DFT results

V4BP3 in P63/mmc, hexagonal; DFT-r2SCAN; ρ: 5.17 g/cm^3; E_coh: 5.20 eV/atom; N(E_F): 0.534 per eV per atom
Sr3PbSeS3 in P4/nmm; r2SCAN+rVV10; ρ: 4.83 g/cm^3; formation energy with respect to competing phases: 10 meV atom⁻¹; E_coh: 4.63 eV/atom
Th2Ni2InBi in R3m, rhombohedral; DFT-r2SCAN; ρ: 10.38 g/cm^3; formation energy with respect to competing phases: 4 meV atom⁻¹; E_coh: 4.91 eV/atom
Sc4Si7 in P-6m2, hexagonal; DFT-PBEsol; ρ: 3.45 g/cm^3; N(E_F): 0.22 per eV per atom
KBe4As3 in P4/mmm; DFT-r2SCAN; ρ: 3.58 g/cm^3; formation energy with respect to competing phases: -34 meV atom⁻¹; E_coh: 3.44 eV/atom
KB3S5 in P1, triclinic; r2SCAN+rVV10; ρ: 2.13 g/cm^3; E_coh: 4.65 eV/atom
Hg2GaTe3Br in Pc, monoclinic; r2SCAN+rVV10; ρ: 6.62 g/cm^3; E_coh: 2.26 eV/atom
Rh4AgP12 in Im-3, cubic; r2SCAN+rVV10; ρ: 5.67 g/cm^3; formation energy with respect to competing phases: 82 meV atom⁻¹; E_coh: 4.61 eV/atom; N(E_F): 0.26 per eV per atom
Re3Mn in P63/mmc, hexagonal; DFT-r2SCAN; ρ: 18.00 g/cm^3; formation energy with respect to competing phases: 44 meV atom⁻¹; E_coh: 6.43 eV/atom; N(E_F): 0.65 per eV per atom
FePtO2 in R-3m, rhombohedral; r2SCANh; ρ: 10.26 g/cm^3; formation energy with respect to competing phases: 64 meV atom⁻¹
Ta2V3Ge in R-3m, rhombohedral; DFT-r2SCAN; ρ: 10.88 g/cm^3; formation energy with respect to competing phases: 31 meV atom⁻¹; E_coh: 5.91 eV/atom; N(E_F): 0.84 per eV per atom
Cu2ZnTiTe4 in I-4, tetragonal; DFT-r2SCAN; ρ: 5.67 g/cm^3; E_coh: 3.27 eV/atom